r²SCAN molecular dynamics run on dimerized Si(100) (2×1) precovered with one H per dimer atom and loaded with an additional 3.4 HCl per nm², recoil ejection of Cl from the surface, kick along the outward normal to the Cl atom, which has 1 Cl-Si bond to the surface and is outermost, 1.18 nm² cell at 0 K, one trajectory after a recoil of 4.685 eV, the departing fragment being the kicked atoms with any ligands that hung on them, less any that have broken away finished: sum of the atomic-sphere magnetic moments of the departing fragment at 10.31 fs = 0.00 μB, sum of the atomic-sphere magnetic moments of the departing fragment at 22.53 fs = 0.00 μB, sum of the atomic-sphere magnetic moments of the departing fragment at 37.93 fs = 0.00 μB, sum of the atomic-sphere magnetic moments of the departing fragment at 59.93 fs = 0.00 μB, sum of the atomic-sphere magnetic moments of the departing fragment at 136.93 fs = 0.07 μB
r²SCAN molecular dynamics run on fluorinated monoclinic HfO2(-111), with 18.3 F per nm², recoil ejection of HfF from the surface, kick along the outward normal to the group HfF as a whole, which has 3 Hf-O and 4 Hf-F bonds to the surface and whose Hf lies 1.78 Å below the highest atom, 1.31 nm² cell at 0 K, one trajectory after a recoil of 13.84 eV, the departing fragment being the kicked atoms with any ligands that hung on them, less any that have broken away finished: sum of the atomic-sphere magnetic moments of the departing fragment at 139.85 fs = 0.00 μB, sum of the atomic-sphere magnetic moments of the departing fragment at 166.85 fs = 0.00 μB, sum of the atomic-sphere magnetic moments of the departing fragment at 196.85 fs = 0.00 μB, sum of the atomic-sphere magnetic moments of the departing fragment at 229.85 fs = 0.00 μB